Computed values

compound, space group, case, method, result, measured
Li₆OTe₂, Fm3̄m, -, r²SCAN, magnetic moment per atom 0.00 μB per atom, -
Mn₅Si(100) surface, C2/m, -, r²SCAN, surface energy γ 1.85 J m⁻², -
V₃(PO₄)₂, P2₁/c, "neutral vanadium vacancy, μ_V at the V-rich limit", r2SCAN+U, ΔE_f 1.68 eV, -
KNb2Cl9, P63/mmc, -, r2SCAN+rVV10, volume per atom 29.8 Å3/atom, -
CuSbTe, Pnma, (301) surface, r²SCAN, E_vac − E_F 4.67 eV, -
CdSnTe₂(011̄2) surface, R3m, -, r2SCAN+rVV10, surface energy γ 0.34 J m⁻², -
Sc2TeSe2, Immm, -, HSE, computed band gap E_g 1.33 eV, -
lithium niobate-type MgGeO₃, -, -, r2SCAN+rVV10, D_calc 5.12 g/cc; ΔE vs. competing phases 65 meV/atom; atomization energy per atom 5.21 eV atom⁻¹, "MgGeO3 (ilmenite, R-3): density = 4.97 g/cm³"
RaSnO₃, P6₃/mmc, -, r²SCAN, shear modulus μ 74 GPa; Young's modulus of elasticity 188 GPa, -
VCrCo2, Fm-3m, -, r²SCAN, magnetic moment per atom 1.24 μB per atom, -
SiC, Cmc2₁, -, r²SCAN, magnetic moment per atom 0.00 μB per atom, -
CsLaIr₄Si₄(001) surface, P4/nmm, -, r²SCAN, surface energy γ 0.34 J m⁻², -
Mo₁₆N₂₁, P6̄2m, -, r²SCAN, D_calc 8.10 g/cc; atomization energy per atom 5.67 eV atom⁻¹; D(E_F) 0.17 per eV per atom, -
Cu₃Fe₃Ga₂Se₈, P4̄, -, r²SCAN, max. atomic moment 3.39 μB; saturation magnetic polarisation J_s 0.00 T; Fermi-level spin polarization magnitude 0.00 %; energy change from FM to the most stable non-FM ordering -101 meV per magnetic atom, -
CsMg₄P₃(001) surface, P4/mmm, -, r²SCAN, surface energy γ 0.27 J m⁻², -
Mg2Ga4O2S5Cl2, P-3m1, "(0001) surface, against: water", "band alignment (HSE06, as a correction to r2SCAN+rVV10)", HSE06 driving force for photocatalytic H₂ evolution at pH 7 -3.43 eV; band-edge overpotential for oxygen evolution χ(O₂) at pH 7 (HSE06) 3.89 eV; lesser of the available HER and OER overpotentials in neutral water at the HSE06 level -3.43 eV, -